{"formula": "(151) FePt5 surface", "sg": "Cmmm, #65", "xc": "r2SCAN", "work function [eV]": 5.28}